Simulation summary

We ran r2SCAN+SOC on Ta incorporated on the Y sublattice (TaY) in trigonal BaY2S3 (space group P-3m1) (1 in every 8 substituted) (remark: doubtful: it includes the strain energy of another functional's geometry) and found that its substitution energy is 4.41 eV.
When Te incorporated on the As sublattice (TeAs) in a sheet of AsP3 (1 in every 12 substituted) is calculated with MACE-MPA-0 (machine-learned potential), the substitution energy is 0.49 eV.